Calculated properties

| Compound | System | Theory | Remark | Result |
|---|---|---|---|---|
| the gas-phase reaction Ta(OMe)5 + H2S → Ta(OMe)4(SH) + MeOH | - | transition-state theory on r2SCAN-D4//PBE0-D3(BJ) | not checked against measurements; the saddle lies below the separated products; the barrier from the reactants' complex may be much higher | log10 of the rate per molecule in s⁻¹ at a co-reactant partial pressure of 100 Pa and 200 °C 2.3; log10 of the rate per molecule in s⁻¹ at a co-reactant partial pressure of 100 Pa and 300 °C 2.2; log10 of the rate per molecule in s⁻¹ at a co-reactant partial pressure of 100 Pa and 400 °C 2.2 |
| gas-phase reaction MoF6 + NH3 → MoF5(NH2) + HF | - | transition-state theory on CCSD(T)//PBE0-D3(BJ) | not checked against measurements; the barrier from the reactants' complex may be much higher | log10 of the rate per molecule in s⁻¹ at a co-reactant partial pressure of 100 Pa and 200 °C -4.8; log10 of the rate per molecule in s⁻¹ at a co-reactant partial pressure of 100 Pa and 300 °C -3.4; log10 of the rate per molecule in s⁻¹ at a co-reactant partial pressure of 100 Pa and 400 °C -2.5 |
| gas-phase reaction SiHMe(OEt)2 + NH3 → SiMe(NH2)(OEt)2 + H2 | - | transition-state theory on ωB97M(2)//PBE0-D3(BJ) | not checked against measurements; the barrier from the reactants' complex may be much higher | log10 of the rate per molecule in s⁻¹ at a co-reactant partial pressure of 100 Pa and 200 °C -15.5; log10 of the rate per molecule in s⁻¹ at a co-reactant partial pressure of 100 Pa and 300 °C -12.4; log10 of the rate per molecule in s⁻¹ at a co-reactant partial pressure of 100 Pa and 400 °C -10.3 |
| the gas-phase reaction SnCp2 + H2O → SnCp(OH) + CpH | - | transition-state theory on PBE0-D3(BJ) | not checked against measurements; the barrier from the reactants' complex may be much higher | log10 of the rate per molecule in s⁻¹ at a co-reactant partial pressure of 100 Pa and 200 °C -1.7; log10 of the rate per molecule in s⁻¹ at a co-reactant partial pressure of 100 Pa and 300 °C -0.9; log10 of the rate per molecule in s⁻¹ at a co-reactant partial pressure of 100 Pa and 400 °C -0.3 |
| gas-phase reaction Ga(tBu)3 + NH3 → Ga(tBu)2(NH2) + isobutane | - | transition-state theory on CCSD(T)//PBE0-D3(BJ) | not checked against measurements; the barrier from the reactants' complex may be much higher | log10 of the rate per molecule in s⁻¹ at a co-reactant partial pressure of 100 Pa and 200 °C -5.2; log10 of the rate per molecule in s⁻¹ at a co-reactant partial pressure of 100 Pa and 300 °C -3.9; log10 of the rate per molecule in s⁻¹ at a co-reactant partial pressure of 100 Pa and 400 °C -2.9 |
| gas-phase reaction MoO2I2 + H2 → MoO2HI + HI | - | transition-state theory on ωB97M-V | not checked against measurements | log10 of the rate per molecule in s⁻¹ at a co-reactant partial pressure of 100 Pa and 200 °C -11.8; log10 of the rate per molecule in s⁻¹ at a co-reactant partial pressure of 100 Pa and 300 °C -9.0; log10 of the rate per molecule in s⁻¹ at a co-reactant partial pressure of 100 Pa and 400 °C -7.0 |
| gas-phase reaction HfCp(NMe2)3 + HF → HfCpF(NMe2)2 + HNMe2 | - | transition-state theory on PBE0-D3(BJ) | not checked against measurements; the reactants first form a complex; the barrier from the reactants' complex may be much higher; at the collision or kT/h limit | log10 of the rate per molecule in s⁻¹ at a co-reactant partial pressure of 100 Pa and 200 °C 6.9 |
| gas-phase reaction LaMe3 + NH3 → LaMe2(NH2) + CH4 | - | transition-state theory on CCSD(T)//PBE0-D3(BJ) | not checked against measurements; the reactants first form a complex; the barrier from the reactants' complex may be much higher | log10 of the rate per molecule in s⁻¹ at a co-reactant partial pressure of 100 Pa and 200 °C 6.8; log10 of the rate per molecule in s⁻¹ at a co-reactant partial pressure of 100 Pa and 300 °C 6.1; log10 of the rate per molecule in s⁻¹ at a co-reactant partial pressure of 100 Pa and 400 °C 5.6 |
| gas-phase reaction Sc(NEtMe)3 + NH3 → Sc(NH2)(NEtMe)2 + HNEtMe | - | transition-state theory on CCSD(T)//PBE0-D3(BJ) | not checked against measurements; the saddle lies below the separated products; the reactants first form a complex; the barrier from the reactants' complex may be much higher | log10 of the rate per molecule in s⁻¹ at a co-reactant partial pressure of 100 Pa and 400 °C 6.8 |
| gas-phase reaction TaF5 + NH3 → TaF4(NH2) + HF | - | transition-state theory on ωB97M(2)//PBE0-D3(BJ) | not checked against measurements; the saddle lies below the separated products; the barrier from the reactants' complex may be much higher | log10 of the rate per molecule in s⁻¹ at a co-reactant partial pressure of 100 Pa and 200 °C -2.0; log10 of the rate per molecule in s⁻¹ at a co-reactant partial pressure of 100 Pa and 300 °C -1.1; log10 of the rate per molecule in s⁻¹ at a co-reactant partial pressure of 100 Pa and 400 °C -0.5 |
| gas-phase reaction MoO2I2 + SiH4 → MoO2HI + SiH3I | - | transition-state theory on CCSD(T)//PBE0-D3(BJ) | not checked against measurements | log10 of the rate per molecule in s⁻¹ at a co-reactant partial pressure of 100 Pa and 200 °C -9.7; log10 of the rate per molecule in s⁻¹ at a co-reactant partial pressure of 100 Pa and 300 °C -7.5; log10 of the rate per molecule in s⁻¹ at a co-reactant partial pressure of 100 Pa and 400 °C -5.9 |
| the gas-phase reaction Rh(C5Me5)(chd) + H2 → RhH(chd) + C5Me5H | chd: 1,3-cyclohexadiene | transition-state theory on PBE0-D3(BJ) | not checked against measurements; the saddle lies below the separated products; oxidative addition wasn't searched | log10 of the rate per molecule in s⁻¹ at a co-reactant partial pressure of 100 Pa and 200 °C -15.8; log10 of the rate per molecule in s⁻¹ at a co-reactant partial pressure of 100 Pa and 300 °C -11.7; log10 of the rate per molecule in s⁻¹ at a co-reactant partial pressure of 100 Pa and 400 °C -9.4 |
| gas-phase reaction B(OiPr)3 + H2O → B(OH)(OiPr)2 + iPrOH | - | transition-state theory on ωB97M-V//PBE0-D3(BJ) | not checked against measurements; the barrier from the reactants' complex may be much higher | log10 of the rate per molecule in s⁻¹ at a co-reactant partial pressure of 100 Pa and 200 °C -7.9; log10 of the rate per molecule in s⁻¹ at a co-reactant partial pressure of 100 Pa and 300 °C -6.1; log10 of the rate per molecule in s⁻¹ at a co-reactant partial pressure of 100 Pa and 400 °C -4.8 |
| the gas-phase reaction Ru(allyl)2(cod) + NH3 → Ru(allyl)(NH2)(cod) + propene | cod: 1,5-cyclooctadiene | transition-state theory on ωB97M(2)//PBE0-D3(BJ) | not checked against measurements; the barrier from the reactants' complex may be much higher | log10 of the rate per molecule in s⁻¹ at a co-reactant partial pressure of 100 Pa and 200 °C -15.9; log10 of the rate per molecule in s⁻¹ at a co-reactant partial pressure of 100 Pa and 300 °C -12.6; log10 of the rate per molecule in s⁻¹ at a co-reactant partial pressure of 100 Pa and 400 °C -10.2 |
| the gas-phase reaction TaBr5 + NH3 → TaBr4(NH2) + HBr | - | transition-state theory on CCSD(T)//PBE0-D3(BJ) | not checked against measurements; the barrier from the reactants' complex may be much higher | log10 of the rate per molecule in s⁻¹ at a co-reactant partial pressure of 100 Pa and 200 °C -0.9; log10 of the rate per molecule in s⁻¹ at a co-reactant partial pressure of 100 Pa and 300 °C -0.3; log10 of the rate per molecule in s⁻¹ at a co-reactant partial pressure of 100 Pa and 400 °C 0.1 |
| gas-phase reaction Ge(OEt)4 + NH3 → Ge(NH2)(OEt)3 + EtOH | - | transition-state theory on ωB97M(2)//PBE0-D3(BJ) | not checked against measurements; the barrier from the reactants' complex may be much higher | log10 of the rate per molecule in s⁻¹ at a co-reactant partial pressure of 100 Pa and 200 °C -6.8; log10 of the rate per molecule in s⁻¹ at a co-reactant partial pressure of 100 Pa and 300 °C -5.2; log10 of the rate per molecule in s⁻¹ at a co-reactant partial pressure of 100 Pa and 400 °C -4.1 |
| the gas-phase reaction TiCl4 + H2O → TiCl3(OH) + HCl | - | transition-state theory on r2SCAN-D4//PBE0-D3(BJ) | not checked against measurements; the barrier from the reactants' complex may be much higher | log10 of the rate per molecule in s⁻¹ at a co-reactant partial pressure of 100 Pa and 200 °C -0.2; log10 of the rate per molecule in s⁻¹ at a co-reactant partial pressure of 100 Pa and 300 °C 0.5; log10 of the rate per molecule in s⁻¹ at a co-reactant partial pressure of 100 Pa and 400 °C 0.9 |
| gas-phase reaction Rh(thd)(cod) + H2 → RhH(cod) + Hthd | cod: 1,5-cyclooctadiene, thd: 2,2,6,6-tetramethyl-3,5-heptanedionato | transition-state theory on ωB97M(2)//PBE0-D3(BJ) | not checked against measurements; the saddle lies below the separated products; oxidative addition wasn't searched | log10 of the rate per molecule in s⁻¹ at a co-reactant partial pressure of 100 Pa and 200 °C -9.9; log10 of the rate per molecule in s⁻¹ at a co-reactant partial pressure of 100 Pa and 300 °C -6.8; log10 of the rate per molecule in s⁻¹ at a co-reactant partial pressure of 100 Pa and 400 °C -5.2 |
| the gas-phase reaction NbI5 + H2O → NbI4(OH) + HI | - | transition-state theory on ωB97M-V//PBE0-D3(BJ) | not checked against measurements; the barrier from the reactants' complex may be much higher | log10 of the rate per molecule in s⁻¹ at a co-reactant partial pressure of 100 Pa and 200 °C -0.3; log10 of the rate per molecule in s⁻¹ at a co-reactant partial pressure of 100 Pa and 300 °C 0.2; log10 of the rate per molecule in s⁻¹ at a co-reactant partial pressure of 100 Pa and 400 °C 0.6 |
| gas-phase reaction GaH3 + H2S → GaH2(SH) + H2 | - | transition-state theory on PBE0-D3(BJ) | not checked against measurements; the barrier from the reactants' complex may be much higher | log10 of the rate per molecule in s⁻¹ at a co-reactant partial pressure of 100 Pa and 200 °C 1.7; log10 of the rate per molecule in s⁻¹ at a co-reactant partial pressure of 100 Pa and 300 °C 2.1; log10 of the rate per molecule in s⁻¹ at a co-reactant partial pressure of 100 Pa and 400 °C 2.3 |
| the gas-phase reaction Ru(hfac)2(CO)2 + H2 → RuH(hfac)(CO)2 + Hhfac | hfac: hexafluoroacetylacetonato | transition-state theory on r2SCAN-D4//ωB97M-V | not checked against measurements; the saddle lies below the separated products; oxidative addition wasn't searched | log10 of the rate per molecule in s⁻¹ at a co-reactant partial pressure of 100 Pa and 200 °C -4.2; log10 of the rate per molecule in s⁻¹ at a co-reactant partial pressure of 100 Pa and 300 °C -2.8; log10 of the rate per molecule in s⁻¹ at a co-reactant partial pressure of 100 Pa and 400 °C -1.9 |
| gas-phase reaction Ru(EtCp)(dmpd) + H2 → Ru(EtCp)H + Hdmpd | dmpd: 2,4-dimethylpentadienyl | transition-state theory on PBE0-D3(BJ) | not checked against measurements; the saddle lies below the separated products; oxidative addition wasn't searched | log10 of the rate per molecule in s⁻¹ at a co-reactant partial pressure of 100 Pa and 200 °C -17.4; log10 of the rate per molecule in s⁻¹ at a co-reactant partial pressure of 100 Pa and 300 °C -12.3; log10 of the rate per molecule in s⁻¹ at a co-reactant partial pressure of 100 Pa and 400 °C -9.2 |
| gas-phase reaction SiMe2(OMe)2 + HF → SiMeF(OMe)2 + CH4 | - | transition-state theory on ωB97M(2)//PBE0-D3(BJ) | not checked against measurements; the barrier from the reactants' complex may be much higher | log10 of the rate per molecule in s⁻¹ at a co-reactant partial pressure of 100 Pa and 200 °C -12.9; log10 of the rate per molecule in s⁻¹ at a co-reactant partial pressure of 100 Pa and 300 °C -10.3; log10 of the rate per molecule in s⁻¹ at a co-reactant partial pressure of 100 Pa and 400 °C -8.4 |
| the gas-phase reaction MoO2(Me-amd)2 + H2 → MoO2H(Me-amd) + HMe-amd | Me-amd: N,N'-dimethylacetamidinato | transition-state theory on ωB97M(2)//PBE0-D3(BJ) | not checked against measurements | log10 of the rate per molecule in s⁻¹ at a co-reactant partial pressure of 100 Pa and 200 °C -9.7; log10 of the rate per molecule in s⁻¹ at a co-reactant partial pressure of 100 Pa and 300 °C -7.4; log10 of the rate per molecule in s⁻¹ at a co-reactant partial pressure of 100 Pa and 400 °C -5.8 |